First-principles data

## CHCHC on N-precovered Rh(111) (4.0 N/nm²), in-plane cell area 1.01 nm²
rev-vdW-DF2 results
d(C_ads–Rh_surf), shortest: 1.95 Å
C–C bond distance in the adsorbate: 1.43 Å
d(C–H) in the adsorbate: 1.10 Å